Ta$_{2}$N [I4$_{1}$/amd] by LDA → formation energy -1.1 eV per atom; vs expt.: Ta2N (phase not stated): formation enthalpy -270.9 kJ/mol (298 K)
MnFeGaAs [P2$_{1}$], +2.25% biaxial strain parallel to (010) by LDA → calculated VBM–CBM gap 0.0 eV
NaLuO$_{2}$ [R$\bar{3}$m] by PBE0@PBE → calculated direct band gap 6.360 eV
BaFe$_{2}$HfO$_{6}$ [R32] by RPBE → electronic DOS in a window of about ±0.2 eV centered on the Fermi energy 0.479 states/eV per atom, spin polarization near E$_{F}$ -53.02 %, maximum spin magnetic moment on a single atom 2.746 μ_B